Simulation summary

Compound & Space group & Method & Remark & Result & experiment \\
\hline
Ta2O5 & Pmm2 & MACE-MPA-0+D3(BJ) (machine-learned potential) & doubtful & ΔH$_f$ -3.0 eV/atom & Ta2O5 (phase not stated): formation enthalpy -488.8 kcal/mol (298 K, combustion calorimetry) \\
ThFeSe$_3$ & Cmcm & PBEsol & - & crystal density 8.915 g cm⁻³; average distance from each atom to its closest neighbor 2.547 angstrom; unit cell dimension a 3.921 angstrom; lattice parameter b 10.83 angstrom; unit-cell edge length c 9.210 angstrom; average Fe-site bond length (6 nearest neighbors) 2.446 angstrom & - \\
beta-K$_2$Hg$_3$Ge$_2$S$_8$ & - & r2SCAN+D3(BJ) & - & ΔH$_f$ -0.7 eV/atom & - \\
Ga$_4$AlP$_2$Sb$_3$ & R3m & PW91 & - & cell volume per atom 27 Å³/atom & - \\